Q: What does PET-OMat-S (machine-learned potential) give for a neutral As-on-Ga antisite in Ga4As3P [P-43m] (32-atom cell, from the pure elements)?
A: The ΔEf is 1.98 eV.

Q: What does HSE06 give for rhombohedral GeSSb2Te3 [R3m] (remark: doubtful: the step to a band edge, which was taken from another method's bands, may not hold here)?
A: The calculated band gap is 0.50 eV.